First-principles data

r²SCAN+rVV10 gives the band of the bend of CH bonded to two C and Hf (the 6th highest in wavenumber of 6 such; 6 modes per cell) at the reacting site after the step O-H* + HfCp2Me2 → O-Hf(C5H5)2Me* + CH4 on hydroxylated α-cristobalite SiO$_{2}$(101) (single silanols, 4.9 OH/nm²) (1.6 nm² cell) (remark: such values missed their lab check in r2SCAN+rVV10; the product may have lower forms) a minimum harmonic wavenumber among the band's modes of 807 cm^-1, a harmonic frequency ω of the band's highest-frequency mode of 847 cm^-1, a harmonic wavenumber ν̃ probed by a surface-normal electric field of 829 cm^-1 and an IR frequency in the harmonic approximation, with the E-field along the surface of 822 cm^-1. r²SCAN+rVV10 predicts that the band of the bend of GeH bonded to three Si (2 modes per cell) at the reacting site before the step Cl* + H* → HCl(g) (at two top atoms that face each other across a trough (Ge-Cl and Ge-H)) on otherwise H-covered Si(110) (1.3 nm² cell) has a minimum harmonic wavenumber among the band's modes of 572 cm^-1 and a harmonic frequency ω of the band's highest-frequency mode of 588 cm^-1. r²SCAN+rVV10 gives the band of the bend of CH bonded to two C, Pt and Ru (mixed with the C-C stretch of CH bonded to two C, Pt and Ru; the 5th highest in wavenumber of 8 such; 2 modes per cell) at the reacting site after the step Pt(MeCp)Me3 → C9H15Pt* + H* (Pt(MeCp)Me3 dissociates at a C-H bond of the ring's methyl) on adsorbate-free Ru(0001) (1.0 nm² cell) (remark: such values missed their lab check in r2SCAN+rVV10; the product may have lower forms) a minimum harmonic wavenumber among the band's modes of 1001 cm^-1 and a harmonic frequency ω of the band's highest-frequency mode of 1022 cm^-1.